Simulation summary

Formula & Space group & Case & experiment & Theory & Result \\
\hline
antifluorite Li2S & Fm-3m & - & - & DD-RSH-CAM & computed bandgap 5.48 eV \\
trigonal Pd$_{2}$Zr & P3$_{1}$12 & spin polarisation off & - & PBE & computed bandgap 0.00 eV \\
pyrophanite (MnO$_{3}$Ti) & R$\bar{3}$ & - & formation enthalpy = -1355.6 kJ/mol (298 K) & r2SCAN+rVV10 & enthalpy of formation -2.88 eV per atom \\
monoclinic Na$_{4}$O$_{5}$W & C2/m & - & - & PBE & crystal density 4.75 g/cm^3; energy above the lowest-energy combination of other phases 6 meV atom⁻¹; atomization energy per atom 4.81 eV per atom \\